[PBE0-D3(BJ)/SMD//B3LYP-D4 with 12 explicit outer waters] binding of CN⁻ to [Cu(H2O)4]⁺ in water to form [Cu(CN)(H2O)3] and H2O, ligand, in any protonation state: cyanide (remark: the same calculation in ωB97M-V/SMD missed its lab check; the method's mean absolute error on like measurements is 2.2 log units): log stability constant (log₁₀ K) at 25 °C = 14.3
[PBE0-D3(BJ)/SMD//B3LYP-D4 with no outer waters] aqueous equilibrium [Ba(H2O)9]²⁺ + C2H4O7P2⁴⁻ ⇌ [Ba(C2H4O7P2)(H2O)6]²⁻ + 3 H2O, ligand, in any protonation state: 1-hydroxyethane-1,1-diphosphonate (remark: the same calculation in ωB97M-V/SMD missed its lab check; the method's mean absolute error on like measurements is 8.8 log units): log stability constant (log₁₀ K) at 25 °C = 18.5
[PBE0-D3(BJ)/SMD//B3LYP-D4 with no outer waters] binding of C3H2O4²⁻ to [In(C3H2O4)(H2O)4]⁺ in water to give [In(C3H2O4)2(H2O)2]⁻ and 2 H2O, ligand, in any protonation state: malonate (remark: the same calculation in ωB97M-V/SMD missed its lab check; the method's mean absolute error on like measurements is 8.8 log units; a structure keeps a stray imaginary mode): log stability constant (log₁₀ K) at 25 °C = 17.9
[PBE0-D3(BJ)/SMD//B3LYP-D4 with no outer waters] the aqueous equilibrium [CrCl(H2O)5]²⁺ + Cl⁻ ⇌ [CrCl2(H2O)4]⁺ + H2O (remark: the same calculation in ωB97M-V/SMD missed its lab check; the method's mean absolute error on like measurements is 8.8 log units): log stability constant (log₁₀ K) at 25 °C = 11.0
[r2SCAN-D4/SMD//B3LYP-D4 with 12 explicit outer waters] the aqueous equilibrium [Zn(H2O)6]²⁺ + C6H5O7³⁻ ⇌ [Zn(C6H5O7)(H2O)3]⁻ + 3 H2O, ligand, in any protonation state: citrate (remark: the same calculation in ωB97M-V/SMD missed its lab check; the method's mean absolute error on like measurements is 1.9 log units): log stability constant (log₁₀ K) at 25 °C = 12.9
[ωB97M-V/SMD//B3LYP-D4 with 12 explicit outer waters plus a DLPNO-CCSD(T) correction found without them] reaction [InCl(H2O)5]²⁺(aq) + Cl⁻(aq) ⇌ [InCl2(H2O)4]⁺(aq) + H2O (remark: the same calculation in ωB97M-V/SMD missed its lab check; the method's mean absolute error on like measurements is 2.3 log units): log stability constant (log₁₀ K) at 25 °C = 6.3
[r2SCAN-D4/SMD//B3LYP-D4 with 12 explicit outer waters] [Zn(H2O)6]²⁺ + NH2OH ⇌ [Zn(NH2OH)(H2O)5]²⁺ + H2O in water, ligand, in any protonation state: hydroxylamine (remark: the same calculation in ωB97M-V/SMD missed its lab check; the method's mean absolute error on like measurements is 1.9 log units): log stability constant (log₁₀ K) at 25 °C = 1.6
[ωB97M-V/C-PCM//B3LYP-D4 with no outer waters] reaction [Ni(H2O)6]²⁺(aq) + I⁻(aq) ⇌ [NiI(H2O)5]⁺(aq) + H2O (remark: the same calculation in ωB97M-V/SMD missed its lab check): log stability constant (log₁₀ K) at 25 °C = 4.0
[r2SCAN-D4/SMD//B3LYP-D4 with no outer waters] replacement of H2O in [SbF5(H2O)] by F⁻ to form [SbF6]⁻ in aqueous solution (remark: the same calculation in ωB97M-V/SMD missed its lab check; the method's mean absolute error on like measurements is 8.8 log units): log stability constant (log₁₀ K) at 25 °C = 28.9
[ωB97M-V/SMD//B3LYP-D4 with 12 explicit outer waters] conversion of [Cu(H2O)4]⁺ plus C5H5N to [Cu(C5H5N)(H2O)2]⁺ plus 2 H2O in aqueous medium, ligand, in any protonation state: pyridine (remark: this method missed its lab check; the method's mean absolute error on like measurements is 1.8 log units): log stability constant (log₁₀ K) at 25 °C = 4.4, standard free energy of reaction (ΔG°_r, 25 °C) = -25.3 kJ mol⁻¹
[r2SCAN-D4/SMD//B3LYP-D4 with 12 explicit outer waters] the aqueous equilibrium [Co(H2O)6]²⁺ + C6H4O2²⁻ ⇌ [Co(C6H4O2)(H2O)4] + 2 H2O, ligand, in any protonation state: catecholate (remark: the same calculation in ωB97M-V/SMD missed its lab check; the method's mean absolute error on like measurements is 1.9 log units): log stability constant (log₁₀ K) at 25 °C = 15.6
[r2SCAN-D4/SMD//B3LYP-D4 with no outer waters] the aqueous equilibrium [Fe(H2O)6]²⁺ + C2H2N3⁻ ⇌ [Fe(C2H2N3)(H2O)5]⁺ + H2O, ligand, in any protonation state: 1,2,4-triazole (remark: the same calculation in ωB97M-V/SMD missed its lab check; the method's mean absolute error on like measurements is 8.8 log units): log stability constant (log₁₀ K) at 25 °C = 9.1
[ωB97M-V/SMD//B3LYP-D4 with 12 explicit outer waters] aqueous equilibrium [Zr(H2O)8]⁴⁺ + F⁻ ⇌ [ZrF(H2O)7]³⁺ + H2O (remark: this method missed its lab check; the method's mean absolute error on like measurements is 1.8 log units): log stability constant (log₁₀ K) at 25 °C = 10.4, standard free energy of reaction (ΔG°_r, 25 °C) = -59.6 kJ mol⁻¹
[ωB97M-V/C-PCM//B3LYP-D4 with no outer waters] the aqueous equilibrium [Cu(H2O)6]²⁺ + C4H4O5²⁻ ⇌ [Cu(C4H4O5)(H2O)5] + H2O, ligand, in any protonation state: L-malate (remark: the same calculation in ωB97M-V/SMD missed its lab check): log stability constant (log₁₀ K) at 25 °C = 21.3
[ωB97M-V/SMD//B3LYP-D4 with 12 explicit outer waters] the aqueous equilibrium [Co(H2O)6]²⁺ + C3H4N2 ⇌ [Co(C3H4N2)(H2O)5]²⁺ + H2O, ligand, in any protonation state: pyrazole (remark: this method missed its lab check; the method's mean absolute error on like measurements is 1.8 log units): log stability constant (log₁₀ K) at 25 °C = 3.6, standard free energy of reaction (ΔG°_r, 25 °C) = -20.8 kJ mol⁻¹
[PBE0-D3(BJ)/SMD//B3LYP-D4 with 12 explicit outer waters] [Pb(H2O)6]²⁺ + C3H3N2⁻ = [Pb(C3H4N2)(OH)(H2O)2]⁺ + 3 H2O (aqueous), ligand, in any protonation state: pyrazole (remark: the same calculation in ωB97M-V/SMD missed its lab check; the method's mean absolute error on like measurements is 2.2 log units): log stability constant (log₁₀ K) at 25 °C = 8.1